A Zr-site vacancy in Zr3Al in No. 221 was studied in PBEsol + transition-state theory with r2SCAN vibrations (remark: the same calculation in r2SCAN missed its lab check on diffusion in compounds), where its log10 of the defect's own diffusion coefficient in cm²/s at 300 °C equals -10.5. the aqueous cleavage of the Si-N bond of Si(OH)3-NH2 (a cluster model of silicon nitride) by H3PO4 with H3O⁺ (3 further explicit waters, etchant at 1 mol/L, its parts already together, associative path) was studied in ωB97M-V/C-PCM//B3LYP-D4 (remark: this method missed its lab check; the change with temperature is unreliable; ωB97M-V's Si-N barriers are far below those from measured etch rates), where its log10 of the Eyring rate per bond in s⁻¹ (80 °C, 1 mol/L of preassociated etchant) equals 10.4 and its log10 of the Eyring rate per bond in s⁻¹ (160 °C, 1 mol/L of preassociated etchant) equals 11.1. Within ωB97M-V//ωB97X-D3(BJ), gaseous SnHF2 (name: difluorohydridotin) is found to have a Sn 5p share of the orbital emptied by vertical ionization of 38 %, a Sn 5s share of the orbital emptied by vertical ionization of 26 %, a F 2p share of the orbital emptied by vertical ionization of 16 %, a H 1s share of the orbital emptied by vertical ionization of 15 %, a share of the orbital emptied by vertical ionization that lies outside the free atoms' occupied shells of 5 % and a root-mean-square radius of the orbital emptied by vertical ionization of 1.7 Å. a free-standing (101) film of 8 cation layers cut from polar orthorhombic (Pca21) ZrO2 (polar axis c, bare) was studied in r2SCAN+rVV10 (remark: not checked against measurements; it may have no barrier to the lower form; only metastable), where its vacuum level at the polarization's positive face minus that at its negative face equals -1.68 eV. Within scalar-relativistic ωB97M-V, a free pair of neutral carbon and zirconium atoms (lowest-energy electronic solution found, vs. two non-interacting atoms) (remark: not checked against measurements) is found to have an interaction energy (0.9 Å apart) of 62.26 eV, an interaction energy (1 Å apart) of 34.66 eV, an interaction energy (1.1 Å apart) of 17.84 eV, an interaction energy (1.2 Å apart) of 7.802 eV, an interaction energy (1.3 Å apart) of 1.832 eV and an interaction energy (1.4 Å apart) of -1.654 eV. An O atom (bonded to 1 In, 1 Ga and 2 Zn; 3.80 Å from the defect) at interstitial H (charge -1; as a hydroxyl; nearest metals Ga at 2.3 Å, Ga at 2.4 Å, Zn at 2.4 Å, In at 2.6 Å and Zn at 2.7 Å) in amorphous InGaZnO4 was studied in r2SCAN (remark: such values missed their lab check; a learned potential made the glass; it may ionize in a larger cell; metals trap two of the electrons, and in HSE06 such forms are almost never as stable as charge +1; includes a lasting rearrangement of the glass; the sign means little, as η is near 1), where its quadrupole coupling C_Q of ¹⁷O equals 2.39 MHz and its field-gradient asymmetry η equals 0.93. Within PBEsol ΔSCF on r2SCAN+rVV10 geometries, a C atom (bonded to 3 H and Si; one of 3 alike) of intact adsorbed SiMe3(NMe2) on adsorbate-free Ru(0001) (θ = 0.99 nm⁻²) (remark: its lab check passed, but had no case like this; the hole is probably overscreened in this small cell; a charge-transfer final state, so the main line may lie higher) is found to have a core-level C 1s binding energy (from the Fermi level, calibrated to one measured line) of 284.99 eV. Within transition-state theory on rev-vdW-DF2//r2SCAN+rVV10, HfI4 adsorbed on a full inhibitor layer of butylphosphonic acid (bound by BuPO3H2 + OH* → PC4H10O3* + H2O; 3.3 per nm²) on amorphous HfO2 with 6.7 OH/nm² (1.19 nm² supercell) (remark: not checked against measurements; one patch of a glass that a learned potential made; with estimated vibrations) is found to have a log10 of the rate constant of molecular desorption in s⁻¹ (150 °C) of 12.8. The I1-type BSF on (0001) in CdS in No. 186 (εzz = +3% (z ∥ plane normal), enthalpy at the corresponding fixed σzz) was studied in PBEsol on r2SCAN geometries (remark: not checked against measurements), where its fault energy equals 2.7 mJ/m². the gas-phase dissociation YEtCl2⁺ → YCl2⁺ + C2H5 was studied in ωB97M-V//ωB97X-D3(BJ) (remark: not checked against measurements), where its dissociation energy at 0 K equals 1.33 eV. The complex formed by substitutional Au and an O interstitial in Si (charge 0, spin 1/2, about Cs symmetry, nucleus: Si with 4 Si at 2.33 to 2.36 Å, 4.72 Å from the atom with the most spin, mean of 2 alike) was studied in HSE06 (remark: the isotropic part lacks core polarization), where its isotropic ²⁹Si hyperfine coupling a equals -9.97 MHz and its axial ²⁹Si hyperfine coupling b (A∥ = a + 2b) equals -2.43 MHz. the gas-phase ion-pair formation e⁻ + LaCl → La⁺ + Cl⁻ + e⁻ was studied in ωB97M-V//ωB97X-D3(BJ) (remark: not checked against measurements; a ground state's spin is unsure; spin-contaminated; an atom's spin-orbit lowering may be too small), where its thermochemical threshold energy at 0 K equals 7.02 eV.